CrVO4-type titanium(III) phosphate [#63] by r2SCAN+U -> average electron effective mass 4.80 mₑ
ErRu2Ge2 [I4/mmm] by r²SCAN -> electron occupation of the 5d subshell per erbium atom 1.9, barycentre of the filled part of the Er 5d band referenced to the Fermi energy -2.74 eV, electron occupation of the 4d subshell per ruthenium atom 7.5, barycentre of the filled part of the Ru 4d band referenced to the Fermi energy -2.27 eV, electron occupation of the 4s subshell per germanium atom 1.3, barycentre of the filled part of the Ge 4s band referenced to the Fermi energy -9.39 eV
tetragonal Mg4FeRh5 [#123] by r²SCAN -> electron occupation of the 3d subshell per iron atom 6.4, barycentre of the filled part of the Fe 3d band referenced to the Fermi energy -3.72 eV, electron occupation of the 4d subshell per rhodium atom 8.8, barycentre of the filled part of the Rh 4d band referenced to the Fermi energy -1.98 eV
rhombohedral U3Pt4 [#148] by r²SCAN -> elastic stiffness constant C11 146 GPa, elastic stiffness constant C12 106 GPa, elastic stiffness constant C13 108 GPa, elastic stiffness constant C33 172 GPa, elastic stiffness constant C44 28.2 GPa, elastic stiffness constant C14 1.3 GPa